Computed values

When a bilayer of GaSe-type Ga2SSe (Se-Ga-Ga-S from the bottom) on GaS in AbbA AccA stacking (stacking listed bottom to top, anions in uppercase, layers strained to a common in-plane lattice constant) is calculated with rev-vdW-DF2 (remark: not checked against measurements; sensitive to the choice of valence shells), the stacking energy relative to AbbA BaaB is 59.77 meV per unit cell and the interlayer spacing d (between the facing atomic planes) is 3.796 Å.